DFT results

r2SCAN gives a C vacancy (V_C) near the interface of SiO2 with the polar basal faces of 4H-SiC (interface 1 (SiO2 on the silicon face, (0001), of 4H-SiC), 3.8 Å into the 4H-SiC) (remark: one site in one model; shallow levels aren't counted) a trap charge state in equilibrium with EF at Ev of 4H-SiC of 2 e and a stable charge state at the CBM of 4H-SiC of -2 e.